Computed values

| formula | system | method | remark | result |
|---|---|---|---|---|
| boron interstitial in amorphous Ta4N5 | relaxed from the largest voids, mean over sites | PBEsol on r2SCAN geometries | the same calculation in r2SCAN missed its lab check; a learned potential made the glass; the glass settled further at some sites; single hops understate the barrier to diffusion | lowest hopping barrier (single jump) 1.27 eV; solution energy at the easiest hop's saddle against bulk B 1.32 eV |
| an extra La atom in amorphous Ta2N | relaxed from the largest voids, mean over sites | RPBE on r2SCAN geometries | the same calculation in r2SCAN missed its lab check; a learned potential made the glass; other atoms move most in some hops; the glass settled further at some sites; single hops understate the barrier to diffusion | lowest hopping barrier (single jump) 1.87 eV; solution energy at the easiest hop's saddle against bulk La 3.08 eV |